DFT results

According to rev-vdW-DF2, MoBr4(a) + Si(a) → MoBr3(a) + SiBr(a) on tetragonal MoSi2(112) (Si-terminated) (remark: this method puts whole depositions too far uphill; the surface itself rearranges) has a ΔrE for separately adsorbed species of -1.46 eV.

At the rev-vdW-DF2 level, the WCl5 + Al → WCl4 + AlCl reaction with all species adsorbed on W(110) (remark: this method puts whole depositions too far uphill) shows a ΔrE for separately adsorbed species of -0.71 eV.

At the r2SCAN+rVV10//rev-vdW-DF2 level, the reaction Rh(Me-amd)* → Rh* + Me-amd* on Si-terminated MnP-type RhSi(011) (axes b < a < c) (Me-amd: N,N'-dimethylacetamidinate) (remark: this method puts whole depositions too far uphill) shows a ΔrE for separately adsorbed species of 0.35 eV.

At the rev-vdW-DF2 level, the splitting of surface-bound Ta(CH3)Cl into surface-bound TaCl and CH3 on the nitrogen-terminated (10-11) face of the epsilon phase of TaN (remark: this method puts whole depositions too far uphill) shows a ΔrE for separately adsorbed species of 0.09 eV.

According to rev-vdW-DF2//r2SCAN+rVV10, the reaction Cl* + H* → HCl(g) (recombinative desorption) at two bonded surface atoms (Si-Cl and C-H) on otherwise H-covered 4H-SiC(11-20) (1.07 nm² cell) (remark: not checked against measurements) has a reaction energy including product desorption of 3.82 eV.

According to rev-vdW-DF2, the reaction SiCH2CHCH2(a) → CH2CHCH2(a) + Si(a) on CoSi2(111) (Si termination) (remark: not checked against measurements) has a ΔrE for separately adsorbed species of 0.15 eV.

At the optB88-vdW//rev-vdW-DF2 level, the reaction CHC(O)CHC(C)O* → CC(O)CHC(C)O* + H* on Rh(211) (remark: not checked against measurements) shows a ΔrE for separately adsorbed species of -0.49 eV.

According to r2SCAN+rVV10//rev-vdW-DF2, the Langmuir–Hinshelwood step cyclo[C(CH2CH3)(O)CCHCHCH](a) + O(a) → cyclo[C(CH2CH3)(O)CCCHCH](a) + OH(a) over Ru(10-15) (remark: not checked against measurements) has a ΔrE for separately adsorbed species of 0.17 eV.

According to PBE0-D3(BJ) on r2SCAN+rVV10 geometries, the reaction Si-N + H2O → Si-OH + H-N of one molecule with one Si-N bond in a-Si4O5N2 (lowest found in a search over such bonds) (remark: the same calculation in r2SCAN+rVV10 missed its lab check on reaction energies; a learned potential made the glass) has a ΔrE relative to the infinitely separated molecule and glass, negative if exoergic of -2.58 eV.

At the RPBE//rev-vdW-DF2 level, the reaction Al(CH3CH(CH2)CH3)2(CH3CH(CH3)O)* → Al(CH3CH(CH2)CH3)2* + CH3CH(CH3)O* on Al-terminated Al3Ti(110) (remark: this method puts whole depositions too far uphill) shows a ΔrE for separately adsorbed species of -0.09 eV.

According to r2SCAN+rVV10//rev-vdW-DF2, the surface reaction CH3CH_ads → CH2CH_ads + H_ads on single-crystal Ir(111) (remark: not checked against measurements) has a ΔrE for separately adsorbed species of -0.38 eV.

According to optB88-vdW//rev-vdW-DF2, the reaction Ni(CO)2* → Ni(CO)* + CO* on Ni-terminated δ-Ni2Si(100) (axes b < a < c) (remark: this method puts whole depositions too far uphill) has a ΔrE for separately adsorbed species of -0.42 eV.